DFT results

Within SevenNet-l3i5 (machine-learned potential), Nb₇WCo₁₆ (P4̄3m) (remark: doubtful: the cell and its end members may not have kept one structure) is found to have an energy of mixing ΔE_mix (reference states: NbCo₂ and WCo₂, both in space group Fd3̄m) of 9.744 meV atom⁻¹.